DFT results

With HSE, we obtain for Sn₂HfS₅Se (Cm, monoclinic) a theoretical band gap of 1.36 eV.